*AlCl2 → *AlCl + *Cl over Rh(100) | harmonic transition-state theory on optB88-vdW//rev-vdW-DF2 (remark: the same calculation in rev-vdW-DF2 missed its lab check on barriers) | decadic logarithm of the forward rate coefficient in s⁻¹ at 200 °C 11.6 | decadic logarithm of the forward rate coefficient in s⁻¹ at 300 °C 11.6 | decadic logarithm of the forward rate coefficient in s⁻¹ at 400 °C 11.7 | log10 of the backward rate constant in site⁻¹ s⁻¹ at 300 °C and unit coverages 6.9
Al(CH3)2BrCl* → Al(CH3)2Cl* + Br* over the clean Al-terminated D023-ZrAl3(110) surface | harmonic transition-state theory on RPBE//rev-vdW-DF2 (remark: DFT didn't follow the whole path) | decadic logarithm of the forward rate coefficient in s⁻¹ at 200 °C 7.4 | decadic logarithm of the forward rate coefficient in s⁻¹ at 300 °C 8.3 | decadic logarithm of the forward rate coefficient in s⁻¹ at 400 °C 9.0 | log10 of the backward rate constant in site⁻¹ s⁻¹ at 300 °C and unit coverages 6.7
reaction Hf(NH3)CpCl3* → Hf(NH2)CpCl3* + H* on Hf/N-terminated HfN(100) | harmonic transition-state theory on RPBE//rev-vdW-DF2 (remark: an adsorbate's ring lies on the surface, and has nearly left its metal; the barrier may be far too high, as the path may not begin at the reactant's lowest pose) | decadic logarithm of the forward rate coefficient in s⁻¹ at 200 °C -4.5 | decadic logarithm of the forward rate coefficient in s⁻¹ at 300 °C -1.6 | decadic logarithm of the forward rate coefficient in s⁻¹ at 400 °C 0.4
reaction Cu(dmap)2* → Cu(dmap)* + dmap* on Al-terminated θ-CuAl2(001) precovered with 10.9 O per nm², 1.83 nm² cell, dmap: 1-dimethylamino-2-propoxide | harmonic transition-state theory on r2SCAN+rVV10//rev-vdW-DF2 (remark: the same calculation in rev-vdW-DF2 missed its lab check on clean surfaces' barriers; the surface itself rearranges; the layer rearranges into a higher form than its reference, and a lower one may exist; an adsorbed state may be short-lived; it may split as it lands; the layer has a lower arrangement that the search missed) | decadic logarithm of the forward rate coefficient in s⁻¹ at 200 °C 5.3 | decadic logarithm of the forward rate coefficient in s⁻¹ at 300 °C 6.4 | decadic logarithm of the forward rate coefficient in s⁻¹ at 400 °C 7.1
dissociation of adsorbed cyclo[CH(O)CHCHCHCH] into cyclo[CCHCH(O)CHCH]* and H* on Ir(100) | harmonic transition-state theory on RPBE//rev-vdW-DF2 | decadic logarithm of the forward rate coefficient in s⁻¹ at 200 °C 4.6 | decadic logarithm of the forward rate coefficient in s⁻¹ at 300 °C 6.2 | decadic logarithm of the forward rate coefficient in s⁻¹ at 400 °C 7.2 | log10 of the backward rate constant in site⁻¹ s⁻¹ at 300 °C and unit coverages 8.1
cod release from surface-bound Pt(CH3)2(cod) on Pt(111), with both fragments remaining adsorbed, cod: 1,5-cyclooctadiene | harmonic transition-state theory on optB88-vdW//rev-vdW-DF2 (remark: the same calculation in rev-vdW-DF2 missed its lab check on barriers; it probably has a faster way to split; no saddle, and the path may rise further) | decadic logarithm of the forward rate coefficient in s⁻¹ at 200 °C 11.9 | decadic logarithm of the forward rate coefficient in s⁻¹ at 300 °C 12.3 | decadic logarithm of the forward rate coefficient in s⁻¹ at 400 °C 12.6 | log10 of the backward rate constant in site⁻¹ s⁻¹ at 300 °C and unit coverages 6.4 | reactive sticking coefficient at 300 °C (log10) 0.0
reaction Sc(Me-amd)Cp2* → Sc(cyclo[CCHCHCHCH])(Me-amd)(Cp)* + H* on Al/Sc-terminated Al3Sc(111) precovered with 2.0 (Cp) per nm², 2.03 nm² cell, Me-amd: N,N'-dimethylacetamidinate | harmonic transition-state theory on r2SCAN+rVV10//rev-vdW-DF2 (remark: the same calculation in rev-vdW-DF2 missed its lab check on clean surfaces' barriers; may be too fast, as any rise to the separated fragments isn't counted) | decadic logarithm of the forward rate coefficient in s⁻¹ at 200 °C -0.6 | decadic logarithm of the forward rate coefficient in s⁻¹ at 300 °C 1.6 | decadic logarithm of the forward rate coefficient in s⁻¹ at 400 °C 3.1
HI* decomposition into H* + I* on nickel/silicon-terminated NiSi(111) with 6.0 I per nm² already adsorbed, 1.16 nm² cell | harmonic transition-state theory on RPBE//rev-vdW-DF2 (remark: an adsorbed state may be short-lived) | decadic logarithm of the forward rate coefficient in s⁻¹ at 200 °C -0.3 | decadic logarithm of the forward rate coefficient in s⁻¹ at 300 °C 1.9 | decadic logarithm of the forward rate coefficient in s⁻¹ at 400 °C 3.5
the reaction Si2H6* → 2 SiH3* on Ru/Si-terminated CsCl-type RuSi(110) precovered with 14.4 Si per nm², 0.97 nm² cell | harmonic transition-state theory on optB88-vdW//rev-vdW-DF2 (remark: the same calculation in rev-vdW-DF2 missed its lab check on clean surfaces' barriers; the surface itself rearranges) | decadic logarithm of the forward rate coefficient in s⁻¹ at 200 °C -1.1 | decadic logarithm of the forward rate coefficient in s⁻¹ at 300 °C 1.2 | decadic logarithm of the forward rate coefficient in s⁻¹ at 400 °C 2.8 | log10 of the backward rate constant in site⁻¹ s⁻¹ at 300 °C and unit coverages -5.0 | reactive sticking coefficient at 300 °C (log10) -10.2
the reaction OH* → H* + O* on Si-terminated IrSi(011) (axes b < a < c) precovered with 15.3 Si per nm², 1.57 nm² cell | harmonic transition-state theory on rev-vdW-DF2 (remark: this method missed its lab check on clean surfaces' barriers; the barrier may be too high, as the path starts above the reactants' lowest state; the surface itself rearranges; the layer is metastable) | decadic logarithm of the forward rate coefficient in s⁻¹ at 200 °C 5.2 | decadic logarithm of the forward rate coefficient in s⁻¹ at 300 °C 6.4 | decadic logarithm of the forward rate coefficient in s⁻¹ at 400 °C 7.3
the reaction MoO2I2* + B* → MoO2I* + BI* on Mo(110) precovered with 23.2 B per nm², 1.12 nm² cell | harmonic transition-state theory on r2SCAN+rVV10//rev-vdW-DF2 (remark: the same calculation in rev-vdW-DF2 missed its lab check on clean surfaces' barriers; the path may rise further; only an estimate, as no saddle converged; may be too fast, as any rise to the separated fragments isn't counted) | log10 of the forward rate constant in s⁻¹ at 200 °C, per site at unit coverages 5.0 | log10 of the forward rate constant in s⁻¹ at 300 °C, per site at unit coverages 6.3 | log10 of the forward rate constant in s⁻¹ at 400 °C, per site at unit coverages 7.2
the reaction Ru(EtCp)2* → Ru(cyclo[C(CH2CH3)CCHCHCH])(EtCp)* + H* on Ru(10-15) precovered with 5.9 O per nm², 1.69 nm² cell | harmonic transition-state theory on rev-vdW-DF2 (remark: this method missed its lab check on clean surfaces' barriers; the layer rearranges into a higher form than its reference, and a lower one may exist; an adsorbate's ring lies on the surface, and has nearly left its metal; an adsorbed state may be short-lived; the search may have missed a lower arrangement of the layer; may be too fast, as any rise to the separated fragments isn't counted) | decadic logarithm of the forward rate coefficient in s⁻¹ at 200 °C 6.3 | decadic logarithm of the forward rate coefficient in s⁻¹ at 300 °C 7.6 | decadic logarithm of the forward rate coefficient in s⁻¹ at 400 °C 8.5
bond-breaking step CHCHCH* → C2H2* + CH* on C54-TiSi2(131) (a < b < c) terminated in Si/Ti | harmonic transition-state theory on r2SCAN+rVV10//rev-vdW-DF2 (remark: the same calculation in rev-vdW-DF2 missed its lab check on barriers; a much lower path may exist) | decadic logarithm of the forward rate coefficient in s⁻¹ at 200 °C 0.0 | decadic logarithm of the forward rate coefficient in s⁻¹ at 300 °C 2.3 | decadic logarithm of the forward rate coefficient in s⁻¹ at 400 °C 4.0 | log10 of the backward rate constant in site⁻¹ s⁻¹ at 300 °C and unit coverages 0.4
iodine loss from adsorbed SiClI (SiClI* → SiCl* + I*) on the Mo/Si-terminated (110) slab of tetragonal MoSi2 | harmonic transition-state theory on RPBE//rev-vdW-DF2 (remark: no saddle, as the path falls straight to the products) | decadic logarithm of the forward rate coefficient in s⁻¹ at 200 °C 10.7 | decadic logarithm of the forward rate coefficient in s⁻¹ at 300 °C 11.0 | decadic logarithm of the forward rate coefficient in s⁻¹ at 400 °C 11.3 | log10 of the backward rate constant in site⁻¹ s⁻¹ at 300 °C and unit coverages 7.2
W(CH3)6(ads) → W(CH3)5(ads) + CH3(ads) on Si-terminated WSi2(112) (tetragonal phase) precovered with 6.4×10¹⁴ Cl atoms/cm², 1.24 nm² cell | harmonic transition-state theory on rev-vdW-DF2 (remark: this method missed its lab check on clean surfaces' barriers; the surface itself rearranges; an adsorbed state may be short-lived; only a state on top of the layer, and a chemisorbed one may have been missed; the layer has a lower arrangement that the search missed; the layer rearranges into a higher form than its reference, and a lower one may exist; may include a further rebuilding of the surface; no saddle, as the path falls straight to the products; may be too fast, as any rise to the separated fragments isn't counted; further bonds break past the saddle) | decadic logarithm of the forward rate coefficient in s⁻¹ at 200 °C 11.0 | decadic logarithm of the forward rate coefficient in s⁻¹ at 300 °C 11.0 | decadic logarithm of the forward rate coefficient in s⁻¹ at 400 °C 11.1
Al(acac)(CH3)2 → Al(CH3)2 + acac, all adsorbed on Cu(111), acac: acetylacetonate | harmonic transition-state theory on RPBE//rev-vdW-DF2 (remark: DFT didn't follow the whole path; the reactant is unbound in this method, so this means little) | decadic logarithm of the forward rate coefficient in s⁻¹ at 200 °C -8.7 | decadic logarithm of the forward rate coefficient in s⁻¹ at 300 °C -4.9 | decadic logarithm of the forward rate coefficient in s⁻¹ at 400 °C -2.3
the reaction Al(CH3)2Cl* → Al(CH3)Cl* + CH3* on Al/Rh-terminated RhAl(110) precovered with 5.9 Cl per nm², 1.01 nm² cell | harmonic transition-state theory on rev-vdW-DF2 (remark: this method missed its lab check on clean surfaces' barriers; the layer rearranges into a higher form than its reference, and a lower one may exist; an adsorbed state may be short-lived; the barrier may be too high, as the path starts above the reactants' lowest state; may be too fast, as any rise to the separated fragments isn't counted) | decadic logarithm of the forward rate coefficient in s⁻¹ at 200 °C 9.7 | decadic logarithm of the forward rate coefficient in s⁻¹ at 300 °C 10.4 | decadic logarithm of the forward rate coefficient in s⁻¹ at 400 °C 10.8
reaction AlH(Me-amd)* → Al(Me-amd)* + H* on Ni(111), Me-amd: N,N'-dimethylacetamidinate | harmonic transition-state theory on r2SCAN+rVV10//rev-vdW-DF2 (remark: the same calculation in rev-vdW-DF2 missed its lab check on barriers; no saddle, as the path falls straight to the products) | decadic logarithm of the forward rate coefficient in s⁻¹ at 200 °C 11.9 | decadic logarithm of the forward rate coefficient in s⁻¹ at 300 °C 12.3 | decadic logarithm of the forward rate coefficient in s⁻¹ at 400 °C 12.6 | log10 of the backward rate constant in site⁻¹ s⁻¹ at 300 °C and unit coverages 4.4
Ru(CH3C(CH2)CH3)Cl(CO)3* → RuCl(CO)3* + CH3C(CH2)CH3* on the Al/Ru-terminated RuAl(110) surface | harmonic transition-state theory on RPBE//rev-vdW-DF2 (remark: a ligand is bound by another atom than usual; the barrier may be far too high, as the path may not begin at the reactant's lowest pose) | decadic logarithm of the forward rate coefficient in s⁻¹ at 200 °C 5.6 | decadic logarithm of the forward rate coefficient in s⁻¹ at 300 °C 7.2 | decadic logarithm of the forward rate coefficient in s⁻¹ at 400 °C 8.4
surface reaction CHCC_ads → CCC_ads + H_ads on CoSi2(110), Co/Si termination | harmonic transition-state theory on optB88-vdW//rev-vdW-DF2 (remark: the same calculation in rev-vdW-DF2 missed its lab check on barriers) | decadic logarithm of the forward rate coefficient in s⁻¹ at 200 °C -1.0 | decadic logarithm of the forward rate coefficient in s⁻¹ at 300 °C 1.6 | decadic logarithm of the forward rate coefficient in s⁻¹ at 400 °C 3.4 | log10 of the backward rate constant in site⁻¹ s⁻¹ at 300 °C and unit coverages 8.3
reaction AlH2(dmap)* → AlH(dmap)* + H* on Al-terminated NiAl(100), dmap: 1-dimethylamino-2-propoxide | harmonic transition-state theory on rev-vdW-DF2 (remark: this method missed its lab check on barriers) | decadic logarithm of the forward rate coefficient in s⁻¹ at 200 °C 8.2 | decadic logarithm of the forward rate coefficient in s⁻¹ at 300 °C 9.1 | decadic logarithm of the forward rate coefficient in s⁻¹ at 400 °C 9.8 | log10 of the backward rate constant in site⁻¹ s⁻¹ at 300 °C and unit coverages 9.6 | reactive sticking coefficient at 300 °C (log10) 0.0
reaction Al(CH3)2Cl* → Al(CH3)Cl* + CH3* on Al-terminated γ-TiAl(110) precovered with 8.8 CH3 per nm², 1.37 nm² cell | harmonic transition-state theory on r2SCAN+rVV10//rev-vdW-DF2 (remark: the same calculation in rev-vdW-DF2 missed its lab check on clean surfaces' barriers; the surface itself rearranges; the layer rearranges into a lower form than its reference; an adsorbed state may be short-lived; the layer has a lower arrangement that the search missed; the barrier may be too high, as the path starts above the reactants' lowest state; the saddle has no imaginary mode on a rigid slab; counts from the reactant's rearranged layer; the top may be too high, as its layer is in a higher form than the reactant's; the search may have missed a lower arrangement of the layer; may include a further rebuilding of the surface; the layer is metastable; DFT didn't follow the whole path; the slab's lower magnetic state isn't used; may be too fast, as any rise to the separated fragments isn't counted) | decadic logarithm of the forward rate coefficient in s⁻¹ at 200 °C 7.7 | decadic logarithm of the forward rate coefficient in s⁻¹ at 300 °C 8.5 | decadic logarithm of the forward rate coefficient in s⁻¹ at 400 °C 9.0
elementary step CH3N(CH2)CH2CH2N* + * → CH2N(CH2)CH2CH2N* + H* on Ni2Al3(10-11) with Al termination | harmonic transition-state theory on RPBE//rev-vdW-DF2 | decadic logarithm of the forward rate coefficient in s⁻¹ at 200 °C -3.9 | decadic logarithm of the forward rate coefficient in s⁻¹ at 300 °C -1.0 | decadic logarithm of the forward rate coefficient in s⁻¹ at 400 °C 1.1 | log10 of the backward rate constant in site⁻¹ s⁻¹ at 300 °C and unit coverages -2.9